Simulation summary

NdRu2O5 (Pnma, #62), nonmagnetic calculation | r²SCAN | E_form: -1.90 eV per atom
V8BC13H13Se16 (P3, #143) | r²SCAN (remark: the magnetic order is undecided) | maximum magnetic moment on an individual atom: 1.25 μB | spontaneous magnetization: 0.14 T | magnitude of the spin polarization at the Fermi level: 74 % | energy gain of the FM state over the most stable alternative spin configuration: 0.0 meV per magnetic atom
BiInO3 (C2/c, #15), (112) facet | r²SCAN | surface energy γ: 0.93 J/m^2
CuPd2F6 (P21/c, #14) | r²SCAN | density: 5.48 g/cm^3 | decomposition energy ΔE_d (compound minus competing phases): 6 meV per atom | cohesion energy: 3.48 eV per atom